First-principles data

According to r2SCAN, Ta on Al's site in wurtzite AlN (P63mc) (net spin 0 μB at charge +2 and 1 μB at charge +1) (remark: this method missed its lab check) has a (2+/1+) level relative to the valence band maximum of 2.85 eV and a (2+/1+) level's depth below the conduction band minimum of 2.05 eV.
According to r2SCAN with HSE06 band edges, the point defect Ir<sub>Ba</sub> in tetragonal BaTiO<sub>3</sub> (P4mm) (remark: the perfect host is probably unstable at 0 K; spin-orbit coupling matters here, and is left out; less sure for a partly filled d or f shell; an unsure finite-size correction; a charge may not be stable; the host's gap is unsure) has a (5+/4+) level relative to the valence band maximum of 0.73 eV and a (5+/4+) level's depth below the conduction band minimum of 2.57 eV.
At the HSE06 level, Ag at the Pd site of monolayer PdS<sub>2</sub> in the pentagonal phase (free-standing) (remark: such values missed their lab check) shows a (1+/0) level relative to the valence band maximum of 0.19 eV, a donor ionization energy (1+/0) of 2.00 eV, a (+1/0) transition level referenced to vacuum of -6.01 eV, an acceptor ionization energy (0/1-) of 1.75 eV, a (0/1-) level's depth below the conduction band minimum of 0.43 eV and a (0/-1) transition level referenced to vacuum of -4.45 eV.
At the DD-r2SCAN level, the point defect Cu<sub>Ti</sub> in tetragonal SrTiO<sub>3</sub> (I4/mcm) (overall spin moment 1 μB when the defect charge is 0, 2 μB when it is -1, metastable arrangement when it is 0) (remark: may be a broken-symmetry spin state; depends on the cell's size; the host itself traps this carrier about as well; may include a distortion of the host itself) shows an acceptor ionization energy (0/1-) of 0.41 eV and a (0/1-) level's depth below the conduction band minimum of 3.34 eV.
According to DD-PBE0 on r2SCAN geometries, interstitial Ir in a-SiCN:H with 21 at.% H (mean of per-cell minimum-energy sites) (remark: not checked against measurements; the glass is a bond-switching model; the guest binds to a flaw of the glass in some cells; an electronic state is unsure) has a (3+/2+) level relative to the valence band maximum of 0.57 eV and a (2+/1+) level relative to the valence band maximum of 0.63 eV.
At the DD-RSH-CAM level, Ru on Bi's site in rhombohedral Bi2Te3 (R-3m) (remark: spin-orbit coupling matters here, and is left out; less sure for a partly filled d or f shell; this method missed its lab check) shows an acceptor ionization energy (0/1-) of 0.25 eV and a (0/1-) level's depth below the conduction band minimum of 0.45 eV.
According to HISS, the point defect Sr<sub>Hf</sub> in ordered Hf<sub>0.5</sub>Zr<sub>0.5</sub>O<sub>2</sub> (Pc) (total magnetic moment 2 μB for q = +2 and 1 μB for q = +1) (remark: the same atoms are lower as another defect; the host itself traps this carrier about as well; this method missed its lab check) has a (2+/1+) level relative to the valence band maximum of 1.02 eV and a (2+/1+) level's depth below the conduction band minimum of 5.48 eV.
According to HSE06, Si<sub>Zr</sub>-Ti<sub>Zr</sub> in monoclinic ZrO<sub>2</sub> (lowest formation energy configuration for each q) (remark: not checked against measurements) has an acceptor ionization energy (0/1-) of 3.67 eV, a d(E<sub>T</sub> − E<sub>V</sub>)/dp, 0/-1 level of 14 meV/GPa and a pressure derivative of the (0/-1) level depth below the conduction-band minimum of -18 meV/GPa.
According to r2SCAN with HSE06 band edges, the point defect W<sub>i</sub> in Al<sub>7</sub>BN<sub>8</sub> (Cm) (alloy with ordered site occupancies) (remark: a lower state may be missing; spin-orbit coupling matters here, and is left out; less sure for a partly filled d or f shell; the carriers may be the host's own; a charge may not be stable; the host's gap may be too narrow) has a (1-/2-) level relative to the valence band maximum of 4.78 eV and a (1-/2-) level's depth below the conduction band minimum of 0.31 eV.
According to DD-r2SCAN, a vacancy of O in α-SnO (P4/nmm) (net spin 0 μB at charge +2 and 1 μB at charge +1) (remark: one charge is never the lowest (negative U)) has a (2+/1+) level relative to the valence band maximum of 0.44 eV and a (2+/1+) level's depth below the conduction band minimum of 0.62 eV.
According to r2SCAN, the point defect Ta<sub>Ge</sub> in rutile GeO<sub>2</sub> (total magnetic moment 0 μB for q = +1 and 1 μB for q = 0) (remark: one charge would lose its carrier to a band; this method missed its lab check) has a (1+/0) level relative to the valence band maximum of 2.79 eV and a donor ionization energy (1+/0) of -0.29 eV.
At the HISS level, Vac<sub>Hf</sub>-Vac<sub>O</sub> in baddeleyite-type HfO<sub>2</sub> (O site with Hf coordination number 3 and average bond distance 2.08 Å, supercell moment 1 μB for charge -1, 0 μB for charge -2) (remark: one charge is never the lowest (negative U); this method missed its lab check) shows a (1-/2-) level relative to the valence band maximum of 2.12 eV and a (1-/2-) level's depth below the conduction band minimum of 4.46 eV.
According to r2SCAN, Ge<sub>C</sub>-N<sub>C</sub> in C (Fd-3m) (lowest formation energy configuration for each q) has an acceptor ionization energy (0/1-) of 3.83 eV, a d(E<sub>T</sub> − E<sub>V</sub>)/dp, 0/-1 level of 4 meV/GPa and a pressure derivative of the (0/-1) level depth below the conduction-band minimum of 1 meV/GPa.
According to DD-r2SCAN, C on Si's site next to Mg on Si's site in β-Si3N4 (P63/m) (in its lowest form at each charge) (remark: not checked against measurements) has a (1-/2-) level relative to the valence band maximum of 2.81 eV, a d(E<sub>T</sub> − E<sub>V</sub>)/dp, -1/-2 level of 2 meV/GPa and a pressure derivative of the (-1/-2) level depth below the conduction-band minimum of 12 meV/GPa.
At the HSE06 level, Fe on Ga's site next to Hf on Ga's site in beta-Ga2O3 (C2/m) (in its lowest form at each charge) (remark: not checked against measurements) shows a (1+/0) level relative to the valence band maximum of 3.19 eV, a d(E<sub>T</sub> − E<sub>V</sub>)/dp, +1/0 level of 18 meV/GPa and a pressure derivative of the (+1/0) level depth below the conduction-band minimum of 29 meV/GPa.
At the HSE06 level, the point defect Ca<sub>La</sub> in rhombohedral LaAlO<sub>3</sub> (lowest formation energy configuration for each q) (remark: not checked against measurements) shows an acceptor ionization energy (0/1-) of 0.27 eV.
According to HSE06, Be<sub>Ga</sub>-Vac<sub>Ga</sub> in GaAs (gallium arsenide) (overall spin moment 0 μB when the defect charge is 0, 1 μB when it is -1, metastable arrangement when it is -1) (remark: the same atoms are lower as another defect; the spin is unsure; may be a broken-symmetry spin state) has an acceptor ionization energy (0/1-) of 0.35 eV and a (0/1-) level's depth below the conduction band minimum of 1.00 eV.
According to DD-r2SCAN, S<sub>Si</sub>-Se<sub>Si</sub> in Si (lowest formation energy configuration for each q) has a (2+/1+) level relative to the valence band maximum of 0.68 eV, a d(E<sub>T</sub> − E<sub>V</sub>)/dp, +2/+1 level of -8 meV/GPa and a pressure derivative of the (+2/+1) level depth below the conduction-band minimum of -9 meV/GPa.
According to DD-RSH-CAM, interstitial Ni in ZrSiO4 (I41/amd) (remark: a lower state may be missing; less sure for a partly filled d or f shell; this method missed its lab check) has a (1-/2-) level relative to the valence band maximum of 7.55 eV and a (1-/2-) level's depth below the conduction band minimum of 0.45 eV.
At the r2SCAN+rVV10 with HSE06 band edges level, the point defect Nb<sub>Sb</sub> in rhombohedral Sb<sub>2</sub>Te<sub>3</sub> (remark: an unsure finite-size correction; spin-orbit coupling matters here, and is left out; less sure for a partly filled d or f shell; a charge may not be stable; this method missed its lab check) shows a (2+/1+) level relative to the valence band maximum of 0.11 eV, a (2+/1+) level's depth below the conduction band minimum of 0.32 eV, a (1+/0) level relative to the valence band maximum of 0.17 eV and a donor ionization energy (1+/0) of 0.27 eV.
At the DD-r2SCAN level, the point defect O<sub>F</sub> in CaF<sub>2</sub> (calcium fluoride) (Fm-3m) (total magnetic moment 1 μB for q = 0 and 0 μB for q = -1) shows an acceptor ionization energy (0/1-) of 6.87 eV and a (0/1-) level's depth below the conduction band minimum of 5.89 eV.
According to G0W0 from r2SCAN + r2SCAN relaxation energies, interstitial Si in InAlP2 (P-4m2) (remark: a lower state may be missing; the guest may have taken a host atom's site; a charge may not be stable; an unsure finite-size correction; not converged with the cell's size; not checked against measurements) has a (4+/3+) level relative to the valence band maximum of 0.16 eV.
At the r2SCAN level, O_i in low-density a-InGaZnO<sub>4</sub> (ρ = 5.53 g/cm³) (where the defect of charge 0 is a peroxide species, first O coordinated to Ga at 1.87 Å and Zn at 1.95 Å, second to Zn at 1.96 and 2.19 Å) (remark: a learned potential made the glass; not checked against measurements, and a related check on crystals missed; one site in one model; includes a lasting rearrangement of the glass) shows a (0/2-) level relative to the valence band maximum of 0.11 eV.
According to HSE06 + a hydrogenic model with r2SCAN's band mass, the point defect Si<sub>Al</sub> in ordered Ga<sub>0.875</sub>Al<sub>0.125</sub>As (F-43m) (alloy with ordered site occupancies) (remark: spin-orbit coupling matters here, and is left out; this method missed its lab check) has a (1+/0) level relative to the valence band maximum of 1.48 eV and a donor ionization energy (1+/0) of 0.00 eV.
According to r2SCAN with HSE06 band edges, the point defect Pt<sub>Zn</sub> in zinc-blende ZnS (remark: spin-orbit coupling matters here, and is left out; less sure for a partly filled d or f shell; the host's gap may be too narrow) has a (1+/0) level relative to the valence band maximum of 0.92 eV, a donor ionization energy (1+/0) of 2.46 eV, an acceptor ionization energy (0/1-) of 2.00 eV, a (0/1-) level's depth below the conduction band minimum of 1.38 eV, a (1-/2-) level relative to the valence band maximum of 2.80 eV and a (1-/2-) level's depth below the conduction band minimum of 0.58 eV.
According to HSE06, the point defect Ni<sub>Ga</sub> in GaP (gallium phosphide) (total magnetic moment 3 μB for q = 0 and 2 μB for q = -1) has an acceptor ionization energy (0/1-) of 0.34 eV and a (0/1-) level's depth below the conduction band minimum of 1.92 eV. Experiment gives GaP (F-43m) a defect level above the valence band of 0.51 eV (for Ni, first acceptor, substitutional, DLTS) and a defect level below the conduction band of 0.82 eV (for Ni, acceptor, one of two levels).
At the G0W0 from r2SCAN + r2SCAN relaxation energies level, the point defect Cl<sub>P</sub> in ordered In<sub>0.25</sub>Al<sub>0.75</sub>P (P-43m) (alloy with ordered site occupancies) (remark: the host's gap may be too narrow; not converged with the cell's size; not checked against measurements) shows a (2+/0) level relative to the valence band maximum of 1.74 eV.
According to r2SCAN+rVV10 with HSE06 band edges, the point defect As<sub>i</sub> in orthorhombic Sb<sub>2</sub>Se<sub>3</sub> (Pnma) (remark: a lower state may be missing; a charge may not be stable) has a (1-/3-) level relative to the valence band maximum of 1.27 eV and a (1-/3-) level's depth below the conduction band minimum of 0.15 eV.
At the HSE06 level, the point defect Pd<sub>Zn</sub> in ordered ZnSe<sub>0.25</sub>S<sub>0.75</sub> (P-43m) (alloy with ordered site occupancies) (remark: less sure for a partly filled d or f shell; the host's gap may be too narrow) shows a (1+/0) level relative to the valence band maximum of 0.41 eV, a donor ionization energy (1+/0) of 2.62 eV, an acceptor ionization energy (0/1-) of 1.46 eV and a (0/1-) level's depth below the conduction band minimum of 1.58 eV.
At the HSE06 level, the point defect As<sub>Al</sub> in ordered Ga<sub>0.25</sub>Al<sub>0.75</sub>P (P-43m) (alloy with ordered site occupancies) shows a (2+/1+) level relative to the valence band maximum of 0.99 eV, a (2+/1+) level's depth below the conduction band minimum of 1.32 eV, a (1+/0) level relative to the valence band maximum of 1.44 eV and a donor ionization energy (1+/0) of 0.87 eV.
According to HISS, the point defect Mn<sub>In</sub> in bixbyite In<sub>2</sub>O<sub>3</sub> (Ia-3) (on In bonded to 6 O at 2.19 Å on average, magnetization 3 μB per cell at charge +1 and 4 μB per cell at charge 0, not the lowest-energy form at charge +1) (remark: this method missed its lab check) has a (1+/0) level relative to the valence band maximum of 1.54 eV and a donor ionization energy (1+/0) of 2.00 eV.
According to DD-RSH-CAM + a hydrogenic model with r2SCAN's band mass, the point defect Zn<sub>i</sub> in α-Bi<sub>2</sub>Se<sub>3</sub> (remark: a lower state may be missing; spin-orbit coupling matters here, and is left out; this method missed its lab check) has a (2+/1+) level relative to the valence band maximum of 0.75 eV, a (2+/1+) level's depth below the conduction band minimum of 0.00 eV, a (1+/0) level relative to the valence band maximum of 0.75 eV and a donor ionization energy (1+/0) of 0.00 eV.